DFT results

According to LDA, Ga₄AlAsP₄ in Imm2 (remark: doubtful: it includes the strain energy of another functional's geometry) has an energy of formation of -0.42 eV per atom.
At the PBEsol level, InB₃NP₃ in Pm shows an energy of formation of -0.04 eV per atom.